Computed values

At the HSE06 level, NaTl2Rh3O8 in #160 shows a calculated least direct gap of 0.89 eV, a calculated band gap with spin-orbit coupling of 0.69 eV and a calculated least direct gap with spin-orbit coupling of 0.90 eV.